Computed values

Compound, Case, Theory, Remark, "Binding energy of the occupied level numbered 26 from the HOMO, degenerate sets counted once [eV]"
gaseous InCl2(NC4H8), name: dichloro(pyrrolidino)indium, G0W0@ωB97X-D3(BJ)//ωB97X-D3(BJ), not checked against measurements, 28.3